Simulation summary

Compound & Symmetry & System & Functional & Remark & Surface energy [J/m²] \\
\hline
(10-11) hexagonal MgFe6Ge6 surface & P6/mmm & film thickness 3.8 Å & r2SCAN & doubtful & 1.28 \\